DFT results

Formula, Symmetry, Theory, Remark, Energy difference ΔE with respect to the P63/mmc phase [meV per atom]
Hf2CS, "R-3m, rhombohedral", hybrid DFT (HSE06), doubtful: it includes the strain energy of another functional's geometry, 91.54
GaTi2N, "R3m, rhombohedral", WC, doubtful: it includes the strain energy of another functional's geometry, 28.35